Computed values

formula  system  functional  remark  binding energy (positive if bound) relative to 2 separate atoms of interstitial F 5.4 Å into the amorphous InGa3Zn2O8 (Fermi level at the VBM of amorphous InGa3Zn2O8) [eV]  binding energy (positive if bound) relative to 2 separate atoms of interstitial F 5.4 Å into the amorphous InGa3Zn2O8 (Fermi level at mid-gap of amorphous InGa3Zn2O8) [eV]  binding energy (positive if bound) relative to 2 separate atoms of interstitial F 5.4 Å into the amorphous InGa3Zn2O8 (Fermi level at the CBM of amorphous InGa3Zn2O8) [eV]
an O vacancy with added 2 F near the interface of amorphous HfO2 on amorphous InGa3Zn2O8  2.5 Å into the amorphous InGa3Zn2O8 from interface 1  r2SCAN  one site in one model; includes a wider rearrangement of the stack; a lower structure may be missing; not checked against measurements  -0.89  1.98  1.98